According to r2SCAN+U, the (001) surface of Rb2CrF5 (Pnma) (outermost layer Rb, subsurface F) has a local moment on the chromium atoms nearest the surface of 2.36 μB.
At the r²SCAN level, the (010) surface of CeAu4Si2 (Cmmm) (outermost layer 2 Au, subsurface Si) shows a local moment on the cerium atoms nearest the surface of 1.00 μB.